DFT results

Task: estimate the PBEsol result for Ga6P5Sb [P3m1].
Answer: elastic tensor component C44 36.32 GPa, ν_H 0.264, estimated Vickers hardness (empirical correlation) 6.362 GPa, longitudinal sound velocity v_l (polycrystalline) 5.407 km/s, S-wave velocity of the polycrystalline material 3.061 km/s and Debye temperature (elastic) 365.1 K

Task: estimate the WC result for GaAg₂Sr [R-3m].
Answer: density of states within about 0.2 eV of the Fermi energy 0.504 states/eV per atom and average Fermi velocity 6.704 10⁵ m/s

Task: estimate the r2SCAN result for Cr₂Zr₂Sc₄ON [I4/mmm] (remark: doubtful).
Answer: E_form -1.0 eV per atom

Q: What does SevenNet-l3i5 (machine-learned potential) give for ThLi₂Rb₂O₄ [C2/m]?
A: The bulk modulus is 49 GPa.

Q: What does rev-vdW-DF2 give for HfZrO4 [Pmn21] (+1.5% uniaxial strain along [100])?
A: The calculated min. direct gap is 3.306 eV.

Task: estimate the PET-MAD-S 1.6 (machine-learned potential) result for SnSi₃ [P-6m2].
Answer: mean atomic volume 24 Å3/atom

Task: estimate the PBEsol result for PdRuSc₂ [P4/mmm].
Answer: min. optical phonon freq. at Γ (imag. as negative) 130.5 1/cm

Q: What does HISS give for Sn₅Ni₄Ge₃ [P-43m] (remark: doubtful)?
A: The density of states within about 0.4 eV of the Fermi energy is 0.242 states/eV per atom.

Q: What does PET-OMat-S (machine-learned potential) give for PbCoRuO₆ [P312] (at 8 GPa)?
A: The min. optical phonon freq. at Γ (imag. as negative) is 84.31 1/cm.

Task: estimate the LDA result for Be2CdZnTe4 [I-4] (remark: doubtful: it includes the strain energy of another functional's geometry).
Answer: E_form -0.3 eV per atom

Q: What does BLYP give for Ga₂CuLiSe₄ [I-42m] (+1% uniaxial strain along [100], other dimensions held)?
A: The calculated min. direct gap is 0.526 eV.

Q: What does PBEsol give for NaBSiS4 [I-4]?
A: The mean atomic volume is 20 Å3/atom.

Q: What does PBE0 give for Zn₆CdS₇ [R3m] (remark: without LO-TO splitting)?
A: The top zone-centre optical mode is 348 1/cm.

Task: estimate the HSE06 result for ZnIn₂Hf [I-4m2].
Answer: mean atomic volume 21 Å3/atom

Q: What does r2SCAN give for Ga₄HgSb₄Te [R3m] (+2% uniaxial strain along [11-20]) (remark: doubtful: the gap is so narrow that the bands may be crossed or inverted)?
A: The calculated min. direct gap is 0.105 eV.

Q: What does LDA give for CsNO₂ [Imm2]?
A: The electron effective mass is 1.92 mₑ.

Task: estimate the SevenNet-l3i5+D3(BJ) (machine-learned potential) result for Sn₂HgZnO₆ [R3].
Answer: elastic tensor component C44 64.69 GPa, ν_H 0.316, longitudinal sound velocity v_l (polycrystalline) 5.599 km/s, S-wave velocity of the polycrystalline material 2.902 km/s and Debye temperature (elastic) 418.4 K

Task: estimate the PBEsol result for YCuInGa4 [P4/mmm].
Answer: calculated bandgap energy 0.0 eV

Q: What does MACE-MPA-0 (machine-learned potential) give for AuAg₂MnS₄ [I-42m] (+0.5% biaxial strain in the (001) plane) (remark: doubtful: it relaxed to a cell whose proportions differ from the given one's by over 8%)?
A: The E_strain is 0.134 meV per atom and the average in-plane stress (tensile positive) is 0.191 GPa.

Q: What does CAM-B3LYP+SOC give for Pb₅S₂Se₃ [I4/mmm]?
A: The mean atomic volume is 29 Å3/atom.

Task: estimate the PBEsol result for Lu3TlC [Pm-3m] (on the lattice of La3TlC).
Answer: avg. NN distance r_NN 2.795 Å and mean Lu-site bond distance (CN = 2) 2.581 Å

Task: estimate the CHGNet 0.3.0 (machine-learned potential) result for ZnCuSr₂O₄ [P4/mmm] (+2% biaxial strain in the (001) plane).
Answer: min. optical phonon freq. at Γ (imag. as negative) 39.30 1/cm

Task: estimate the PBEsol result for SnBa₆S₈ [Fm-3m].
Answer: bulk modulus 43 GPa

Q: What does PBEsol give for SnPbCaSrO₆ [Pc]?
A: The mean atomic volume is 13 Å3/atom.

Q: What does PBEsol give for InTa₇ [Fm-3m]?
A: The mean atomic volume is 18 Å3/atom.

Task: estimate the r2SCAN result for Hf₄N [Pm-3m] (-2.25% uniaxial strain along [001]).
Answer: D_calc 13.39 g/cm^3, avg. NN distance r_NN 2.417 Å, minimum distance from N to its nearest neighbors 2.199 Å, longest N–neighbour distance in the first coordination sphere 2.266 Å and mean ε_trans 0.729 %

Q: What does PBEsol give for KNaO6At2 [R3]?
A: The min. optical phonon freq. at Γ (imag. as negative) is 78.18 1/cm.

Task: estimate the PBEsol result for phi-In₂Ag (-4.5% biaxial strain in the (110) plane).
Answer: density of states within about 0.2 eV of the Fermi energy 0.363 states/eV per atom and average in-plane stress (tensile positive) -4.878 GPa

Task: estimate the HSE06 result for SrLa [P-3m1] (remark: without LO-TO splitting).
Answer: top zone-centre optical mode 111 1/cm

Task: estimate the r2SCAN result for CeCoSi3 [Fmm2].
Answer: c 9.467 Å, D_calc 5.922 g/cm^3, avg. NN distance r_NN 2.391 Å and mean Si NN distance 2.246 Å

Task: estimate the PBEsol result for CrMo₃ [Pm-3n].
Answer: bulk modulus 275 GPa

Task: estimate the MACE-MPA-0+D3(BJ) (machine-learned potential) result for Cu₂LiCsBr₄ [I222] (-1% uniaxial strain along [100]).
Answer: mean atomic volume 31 Å3/atom